Simulation summary

LaF₃ surface with (0001) orientation, ligand transfer F* + SiCl4 → Cl* + SiFCl3, which hands Cl to a top La atom (originally bonded to 9 F; already with 1 Cl in place of as many F), periodic surface cell, 1.33 nm² in area by r2SCAN+rVV10 (remark: other bonds change too) => bond length of the newly formed Cl–La bond in the product state 2.91 Å